Calculated properties

Ti2CN in R-3m, no. 166 was studied in SCAN, where its calculated E_gap equals 0.00 eV. La4Ni3Sn8 in Pmm2 was studied in GGA-PBE, where its highest spin magnetic moment among all atomic sites equals 0.000 Bohr magnetons. Within GGA-PBEsol, a nanosheet of TaS2 is found to have a lowest zone-centre optic mode frequency (negative when imaginary) of 224.0 cm^-1. TaMoSe2Te2 in P-6m2 was studied in rev-vdW-DF2, where its calculated E_gap equals 0.00 eV.